Computed values

According to r2SCAN+rVV10, the band of the bend of NH bonded to two Si (the highest in wavenumber of 4 such; one mode per cell) at the reacting site after the step N-H* + Si(nPr)Cl3 → N-Si(nPr)Cl2* + HCl on β-Si3N4(0001) covered with NH2 (6.0 nm⁻²) and NH (6.0 nm⁻²) (in-plane cell area of 1.5 nm²) (remark: such values missed their lab check in r2SCAN+rVV10; the product may have lower forms) has a harmonic wavenumber of 1297 cm⁻¹.

At the HISS level, oxygen vacancy with incorporated sulfur near the interface between amorphous Al2O3 and the amorphous InGa3Zn2O8 beneath it (0.7 Å into the a-Al2O3 from interface 1) (remark: one site in one model; includes a wider rearrangement of the stack; not checked against measurements) shows an energy required to remove the S atom to a free neutral atom at fixed defect charge +1 of 3.14 eV.

According to r2SCAN ΔSCF, an interstitial C atom in beta-gallia (charge 0, on the O site with 3 Ga at 1.84 to 1.94 Å, atom: C with 1 O at 1.26 Å and 2 Ga at 1.94 to 1.97 Å, part of the defect) (remark: such values missed their lab check) has a C 1s BE shift due to initial-state effects, relative to the C_i defect at q = +4 of -6.20 eV.

According to LAK ΔSCF on r2SCAN geometries, a Zn atom (neighbours O at 1.97, 2.03, 2.07 and 2.19 Å; H at 1.86 Å; nearest metal Zn at 2.96 Å; 1.79 Å from the defect) at an O vacancy holding one H (charge +1; as H on metal; the missing O was bonded to 2 In and 2 Zn; nearest metals Zn at 1.8 Å, In at 2.2 Å, Zn at 2.6 Å, In at 3.1 Å and Ga at 3.1 Å) in non-crystalline In–Ga–Zn oxide with [In]:[Ga]:[Zn] = 3:1:1 (remark: not checked against measurements; a learned potential made the glass; without the cell's charged background, about 0.2 eV higher per unit of positive charge) has a Zn 2p XPS binding energy shift vs. the mean over Zn atoms in the defect-free film of 0.17 eV.

According to HSE06 on r2SCAN+rVV10 geometries, Sc-doped zinc-blende GaN (50% of cations replaced) (unstressed, disorder represented by a single Ga24Sc24N48 quasirandom cell) (remark: not checked against measurements) has a valence band offset relative to the wurtzite phase (anion-aligned) of -0.20 eV and a CBM offset from the wurtzite phase with alignment at the anions of 0.13 eV.

At the PBEsol ΔSCF on r2SCAN+rVV10 geometries level, a surface Zn atom (bonded to H and 3 O; 0.9 Å below the adsorbate-free surface's top heavy atom) beside intact adsorbed SiHCl3 on clean a-InGaZnO4 slab (0.86 nm⁻² coverage) (remark: its lab check passed, but had no case like this; one small patch, and a learned potential made the glass; partly dissociated, with a bond stretched by over 18%; at best metastable, as a reacted form is lower) shows an EB(Zn 2p3/2) − EB(substrate Zn 2p3/2) of 1.29 eV.

At the RPBE ΔSCF on r2SCAN+rVV10 geometries level, a Cl atom (bonded to 3 Mo of the surface) of the adsorbed product of the step HfCl4 → HfCl3* + Cl* on bare Mo(110) surface (0.89 nm⁻² coverage) (remark: its lab check passed, but had no case like this; the product may have lower forms) shows a Cl 2p3/2 binding energy (referenced to the Fermi level, calibrated to one measured line) of 199.42 eV.

At the DFT (PBEsol) level, O atoms dispersed at random in the lattice interstices of scandium trialuminide (Pm-3m, no. 221) (5.8 defects per 100 lattice sites) shows a minimum O–O nearest-neighbor distance of 2.73 angstrom, a minimum O–Sc nearest-neighbor distance of 2.07 angstrom, a minimum O–Al nearest-neighbor distance of 1.81 angstrom, a minimum Sc–Sc nearest-neighbor distance of 3.89 angstrom, a minimum Sc–Al nearest-neighbor distance of 2.75 angstrom and a minimum Al–Al nearest-neighbor distance of 2.73 angstrom.

At the r2SCAN meta-GGA level, O on As's site next to Si on As's site in zinc-blende GaAs (F-43m) (charge 0) shows a net atomic charge from Bader analysis for one Ga atom 1.9 Å from the center of the defect of 0.41 e, a mean Bader charge on 2 Ga atoms at 2.8 Å from the defect centre of 0.90 e, a mean Bader charge on 2 Ga atoms at 3.2 Å from the defect centre of 0.51 e, a net atomic charge from Bader analysis for one Ga atom 3.9 Å from the center of the defect of 0.91 e, a mean Bader charge on 2 As atoms at 4.3 Å from the defect centre of -0.67 e and a net atomic charge from Bader analysis for one Ga atom 4.4 Å from the center of the defect of 0.50 e.

According to rev-vdW-DF2//r2SCAN+rVV10, the reaction Br(g) → Br(surface) on initially clean Au(100) after adsorption of 3.0 Br atoms per nm² (surface area of 1.34 nm² per cell) (remark: r2SCAN+rVV10 missed its lab check) has an integral reaction energy at this coverage, averaged from zero coverage of -2.52 eV.

According to LC-ωPBE-D3(BJ)/SMD//B3LYP-D4, the aqueous oxidation of the Ge-Si bond of GeH-Si at a corner of a ten-atom cage cut from silicon and capped with H, as on a (111) face, with Si elsewhere (a cluster model of SiGe) by peracetic acid (extra explicit H2O: 3, etchant: 1 mol/L, reaction type: multistep oxidation) (remark: this method missed its lab check) has a free energy of the pre-reaction complex with respect to the isolated reactants at 25 °C of 21.4 kJ/mol, a ΔG‡(TS1) relative to separated reactants (Si–O formation + 2 H transfers, 25 °C) of 98.9 kJ/mol, a Gibbs energy of the uncleaved intermediate referenced to infinitely separated reactants at 25 °C of 97.5 kJ/mol, a Gibbs energy of the second transition state relative to the separated reactants (Ge-O forms, Ge-Si breaks, O-O breaks and 2 H transfers, 25 °C) of 137.4 kJ/mol and a ΔG(separated reactants → product complex) at 25 °C of -376.5 kJ/mol.

At the r2SCAN+rVV10//rev-vdW-DF2 level, Ru(Me-amd)2(CO) adsorbed on Al-terminated RuAl(100) (Me-amd: N,N'-dimethylacetamidinate) (remark: the same calculation in rev-vdW-DF2 missed its lab check) shows a ΔEf (vs. Ru(s), CH4(g), NH3(g), H2O(g), H2(g)) of 8.21 eV.

At the LAK ΔSCF on r2SCAN geometries level, an O atom (neighbours Zn at 1.97 Å (which has 3 O), Ga at 1.97 Å (5 O), Zn at 2.03 Å (4 O), In at 2.19 Å (6 O); 2.66 Å from the defect) at an O vacancy holding one H (charge -1; as H on metal; the missing O was bonded to 1 Ga and 2 Zn; nearest metals Zn at 1.6 Å, Zn at 1.7 Å, Zn at 2.1 Å, Zn at 2.2 Å and Zn at 3.3 Å) in non-crystalline In–Ga–Zn oxide with [In]:[Ga]:[Zn] = 1:1:4 (remark: not checked against measurements; a learned potential made the glass; it may ionize in a larger cell; metals trap two of the electrons, and in HSE06 such forms are almost never as stable as charge +1; includes a lasting rearrangement of the glass; without the cell's charged background, about 0.2 eV higher per unit of positive charge) shows an O 1s XPS binding energy shift vs. the mean over O atoms in the defect-free film of -0.23 eV.

At the HSE06 on r2SCAN+rVV10 geometries level, the antipolar Pbca polymorph of HfO2 co-substituted with lanthanum (6.25% of metal sites) and gadolinium (6.25% of metal sites) and compensated by oxygen vacancies (3.12% of oxygen sites) (unstressed, disorder represented by a single Hf28La2Gd2O62 quasirandom cell) (remark: not checked against measurements) shows a total energy relative to the ferroelectric orthorhombic phase (Pca21) of -3.7 meV per formula unit.

According to RPBE//r2SCAN+rVV10, the reaction Si2H6(g) → SiH3* + SiH3* (dissociative adsorption) at the two atoms of one dimer (bare Si and bare Si) on otherwise Br-covered Si(001)-2×1 (2.36 nm² cell) (remark: not checked against measurements) has a ΔE_ads before reaction (negative if bound) of 0.25 eV and an energy of the product relative to the separated reactants of -1.23 eV.

According to CCSD(T)//ωB97X-D3(BJ), gaseous ZnH (name: zinc monohydride) (remark: not checked against measurements) has a vertical ionization potential of 7.85 eV, an IP_ad of 7.81 eV, a vertical electron affinity (VEA) of 0.76 eV, an adiabatic electron affinity Eea of 0.85 eV and a vertical photodetachment energy of the anion of 0.95 eV.